a-InGaZnO₄ cooled at a rate of 3 × 10¹² K/s, O atom (neighbours Ga at 1.82 Å (which has 4 O), Zn at 1.89 Å (3 O), In at 2.23 Å (6 O); 2.67 Å from the defect) at an O vacancy (charge 0; the missing O was bonded to 1 Ga and 2 Zn; nearest metals Zn at 1.5 Å, Ga at 1.7 Å, Zn at 1.9 Å, Zn at 3.2 Å and Zn at 3.5 Å) by HSE06 on r2SCAN geometries (remark: such values missed their lab check; a learned potential made the glass) => ¹⁷O QCC (C_Q) 5.22 MHz, quadrupolar asymmetry 0.52